Q: What does PBE+D3(BJ) give for V_Bi× in TaBiS4 in Cm, no. 8 (36-atom cell, μ_i = μ_i(pure element))?
A: The formation energy is 1.8 eV.

Task: estimate the PBE+D3(BJ) result for a neutral As-on-Ga antisite in GaAlAsSb in Pmm2 (32-atom cell, from the pure elements) (remark: doubtful: it includes the strain energy of another functional's geometry).
Answer: formation energy 1.4 eV